DFT results

Compound & Space group & Case & Method & Workfunction [eV] \\
\hline
KTiS$_{2}$ & R3m, no. 160 & (11-20) surface, 3.5 Å thick & r²SCAN+D3(BJ) & 3.0 \\